Simulation summary

Crystal & Space group & Case & Functional & Remark & net spin within the atom's Voronoi cell [electrons] \\
\hline
HfO$_2$ & Pca2$_1$ & strontium-on-hafnium substitution, charge -1, spin 1/2, about C1 symmetry, nucleus: Hf with 7 O at 2.04 to 2.25 Å, 3.11 Å from the atom with the most spin & r²SCAN on HSE06 geometries & this charge is never the stable one; the electron may be partly the host's own & -0.005 \\
4H-SiC & P63mc & Ti on Si's site next to interstitial H, 4H polytype, charge 0, spin 1/2, on the quasi-cubic site of Si, about Cs symmetry, nucleus: C with 3 Si at 1.83 to 1.85 Å and 1 Ti at 1.98 Å, 1.98 Å from the atom with the most spin, mean of 2 alike & r²SCAN on HSE06 geometries & this charge is never the stable one & -0.002 \\
HfZrO$_4$ & Pc & tungsten-fluorine pair (W$_{\mathrm{Hf}}$–F$_{\mathrm{O}}$), polar orthorhombic phase, Hf and Zr in alternate (001) planes, charge 0, spin 3/2, on the O site with 2 Hf and 1 Zr at a mean 2.11 Å, about C1 symmetry, nucleus: Zr with 7 O at 2.04 to 2.29 Å, 3.42 Å from the atom with the most spin & r²SCAN on HSE06 geometries & - & 0.015 \\